PBEsol+D3(BJ) gives Ca2AgCu3P4 (space group P-4m2, No. 115) (remark: doubtful) an Im(ñ) at 589 nm of 2.021.

HSE06 predicts that Sn4SO7 (space group R3, No. 146) (remark: doubtful) has an Im(ñ) at 589 nm of 0.246.